At the r2SCAN-D4//ωB97X-D3(BJ) level, the gas-phase ion-pair formation e⁻ + GeCl3(StBu) → GeCl2(StBu)⁺ + Cl⁻ + e⁻ (remark: not checked against measurements) shows a thermodynamic energy threshold E$_{thr}$ at 0 K of 7.50 eV.
At the PBE0-D3(BJ)//ωB97X-D3(BJ) level, the gas-phase ion-pair formation e⁻ + FeCpH → FeH⁺ + Cp⁻ + e⁻ (remark: not checked against measurements) shows a thermodynamic energy threshold E$_{thr}$ at 0 K of 9.42 eV.
According to B2GP-PLYP-D3(BJ)//ωB97X-D3(BJ), the electron-induced dipolar dissociation of gaseous Si$_2$H$_3$ into H⁻ and SiH$_2$Si⁺ (parent molecule: disilenyl radical) (remark: not checked against measurements) has a thermodynamic energy threshold E$_{thr}$ at 0 K of 9.92 eV.
At the PBE0-D3(BJ)//ωB97X-D3(BJ) level, the gas-phase ion-pair formation e⁻ + SnH3Me → SnH2Me⁺ + H⁻ + e⁻ (remark: not checked against measurements) shows a thermodynamic energy threshold E$_{thr}$ at 0 K of 9.64 eV.
According to PBE0-D3(BJ)//ωB97X-D3(BJ), the reaction Sb(CF$_3$)Cl$_2$(g) + e⁻ → SbCl$_2$⁺(g) + CF$_3$⁻(g) + e⁻ (remark: not checked against measurements) has a thermodynamic energy threshold E$_{thr}$ at 0 K of 8.97 eV.
According to r2SCAN-D4//ωB97X-D3(BJ), the gas-phase ion-pair formation e⁻ + SeH(vinyl) → SeH⁻ + C2H3⁺ + e⁻ (remark: not checked against measurements) has a thermodynamic energy threshold E$_{thr}$ at 0 K of 9.61 eV.
According to PBE0-D3(BJ)//ωB97X-D3(BJ), the gas-phase dissociative electron attachment e⁻ + AsH2(iPr) → AsH(iPr)⁻ + H (remark: not checked against measurements) has a thermodynamic energy threshold E$_{thr}$ at 0 K of 2.03 eV.
According to r2SCAN-D4//ωB97X-D3(BJ), the gas-phase ion-pair formation e⁻ + ZrEtCl3 → ZrEtCl2⁺ + Cl⁻ + e⁻ (remark: not checked against measurements) has a thermodynamic energy threshold E$_{thr}$ at 0 K of 8.27 eV.
At the CCSD(T)//ωB97X-D3(BJ) level, the electron-induced dipolar dissociation of gaseous TeHBr into Br⁻ and TeH⁺ (remark: not checked against measurements) shows a thermodynamic energy threshold E$_{thr}$ at 0 K of 7.72 eV.
According to PBE0-D3(BJ)//ωB97X-D3(BJ), the gas-phase dissociative ionization e⁻ + Hf(SiH3)Cl3 → HfCl3 + SiH3⁺ + 2 e⁻ (remark: not checked against measurements) has a thermodynamic energy threshold E$_{thr}$ at 0 K of 10.84 eV.
At the B2GP-PLYP-D3(BJ)//ωB97X-D3(BJ) level, dissociative electron capture by Mo(C$_6$H$_6$) in the gas phase to form Mo⁻ and C$_6$H$_6$ (remark: not checked against measurements) shows a thermodynamic energy threshold E$_{thr}$ at 0 K of 0.99 eV.
At the B2GP-PLYP-D3(BJ)//ωB97X-D3(BJ) level, O⁺ fragment ion production via e⁻ + CoOBr$_2$ → CoBr$_2$ + O⁺ + 2e⁻ in the gas phase (remark: not checked against measurements) shows a thermodynamic energy threshold E$_{thr}$ at 0 K of 14.79 eV.
According to CCSD(T)//ωB97X-D3(BJ), the gas-phase dissociative ionization e⁻ + ZnCl(NEtMe) → ZnCl + NEtMe⁺ (rearranged) + 2 e⁻ (remark: not checked against measurements) has a thermodynamic energy threshold E$_{thr}$ at 0 K of 8.39 eV.
At the r2SCAN-D4//ωB97X-D3(BJ) level, the gas-phase dissociative ionization e⁻ + InMe2 → InMe + CH3⁺ + 2 e⁻ (remark: not checked against measurements) shows a thermodynamic energy threshold E$_{thr}$ at 0 K of 11.22 eV.
According to PBE0-D3(BJ)//ωB97X-D3(BJ), the gas-phase dissociative ionization e⁻ + SiMe3(CF3) → SiMe3 + CF3⁺ + 2 e⁻ (remark: not checked against measurements) has a thermodynamic energy threshold E$_{thr}$ at 0 K of 12.85 eV.
According to PBE0-D3(BJ)//ωB97X-D3(BJ), the gas-phase dissociative electron attachment e⁻ + GeCl2(NEt2) → GeCl2 + NEt2⁻ (remark: not checked against measurements) has a thermodynamic energy threshold E$_{thr}$ at 0 K of 0.65 eV.